Computed values

Compound, Case, Method, Remark, Shortest W–W bond length [angstrom], Upper end of the W–W bond-length range [angstrom], Bond length between surface W and adsorbate S [angstrom]
bare W(110), "surface W atom (bonded to 10 W, and to S of the adsorbate; level with the adsorbate-free surface's top heavy atom; one of 4 alike) beside reacted COS (split into CO (on W) and S (on W)), coverage 0.88 per nm²", r2SCAN+rVV10, other products may be lower, 2.68, 3.32, 2.39